Ru(0001) surface with a (2×2) overlayer of O in hcp hollows at 0.25 ML coverage, gain peak (mostly the symmetric C-H stretch of CH3 bonded to C) in the infrared difference spectrum (after less before, reacting groups only, field normal to the surface, 20 cm-1 line width) of the step Pt(MeCp)Me3 → Pt(MeCp)Me2* + Me*, cell covering 1.0 square nanometres by r²SCAN+rVV10 (remark: such values missed their lab check in r2SCAN+rVV10; the product may have lower forms) -> harmonic wavenumber 3017 cm-1
hydroxylated (101) face of α-cristobalite SiO<sub>2</sub> with 4.9 OH nm⁻² present as single silanols, band of the antisymmetric C-H stretch of CH2 bonded to two C (2 modes per cell) at the reacting site after the step O-H* + Ir(MeCp)(chd) → O-Ir(chd)* + MeCpH (chd = 1,3-cyclohexadiene), cell covering 1.6 square nanometres by rev-vdW-DF2 (remark: such values missed their lab check in r2SCAN+rVV10; the product may have lower forms) -> harmonic wavenumber (intensity-weighted mean) 2986 cm-1